Calculated properties

## In4Ga3P6Sb (R3m)
HSE06 hybrid DFT results
calculated band gap: 0.39 eV